First-principles data

monoclinic HfO2, Ca–N complex (Ca_Hf–N_O), C1-symmetric defect at the 3-fold O site, q = 0 | HSE06 at r²SCAN's lattice | d(N–O) at the defect: 1.361 angstrom